Task: estimate the the study of a defect (r2SCAN, against HSE06's band edges) result for silver at an interstitial site in pyrochlore scandium digermanate.
Answer: E_form (mid-gap Fermi level, growth conditions favoring the defect) 6.08 eV and formation energy of the interstitial with the Fermi level at midgap, referenced to the pure element 6.08 eV

Q: What does r²SCAN give for MnPtO4 [P21/c]?
A: The mass per unit volume is 8.74 g cm⁻³, the ΔE vs. competing phases is 7 meV per atom and the energy of cohesion is 4.69 eV per atom.

Q: What does r²SCAN give for the B4MoY (041) surface [Pbam]?
A: The surface formation energy is 2.5 J/m².

Q: What does r²SCAN give for the Co2Ga3Nd (100) surface [Cmcm]?
A: The r²SCAN adsorption energy E_ads of molecularly adsorbed NH3 is -0.88 eV.

Task: estimate the r²SCAN result for SmNbSi [P4/nmm] (remark: 4f moments left out).
Answer: max. atomic moment 0.22 μB, saturation magnetization 0.12 T, absolute DOS spin polarization at E_F 24 % and energy by which FM order is favored over the best competing order 8 meV per magnetic atom

Q: What does r²SCAN give for Ga6LiNi6 [P6/mmm]?
A: The E_form is -0.4 eV per atom.

Q: What does r2SCAN+rVV10 give for LiSbF4 [P21/c]?
A: The volume per atom is 14 Å³/atom.

Q: What does r²SCAN give for a neutral O vacancy in Cu2IrO5 [C2/c] (O-rich)?
A: The formation enthalpy is 1.9 eV.

Task: estimate the r²SCAN result for Hg2CdTe2Se [P3m1].
Answer: E_form -0.4 eV per atom

Task: estimate the r²SCAN result for Cu2NbTi [P4/nmm].
Answer: mass per unit volume 7.64 g cm⁻³, energy of cohesion 4.74 eV per atom and electronic density of states at the Fermi level N(E_F) 0.625 per eV per atom

Task: estimate the HSE06 result for BaOTeZn [P63mc].
Answer: calculated E_g 3.0 eV

Task: estimate the G0W0 from r2SCAN (with r2SCAN's spin-orbit coupling added) result for KSbTe2 [R-3m].
Answer: calculated smallest direct gap from G0W0 with spin-orbit coupling 1.55 eV and calculated energy of the minimum direct gap above E_g in G₀W₀ with SO coupling 0.38 eV

Task: estimate the r²SCAN result for C3Cr2Ti2 [R-3m] (ISPIN = 1).
Answer: volume per atom 10 Å³/atom

Q: What does r2SCAN, against HSE06's band edges give for cobalt incorporated on the bismuth sublattice in Aurivillius-phase SBT [Cmc21]?
A: The donor depth below E_c is 2.47 eV, the acceptor level above the VBM is 1.74 eV and the ionization energy of the deepest defect level, measured from the nearer band edge is 1.74 eV.

Task: estimate the r2SCAN+rVV10 result for S4Sc4Se [C2/m].
Answer: bulk modulus B 76 GPa

Task: estimate the an optimally tuned hybrid (PBE-based, with a spin-orbit correction) result for Ca4Sb2Te [I-42d].
Answer: excess of the minimum direct energy gap over E_g as predicted by the optimally tuned hybrid 0.25 eV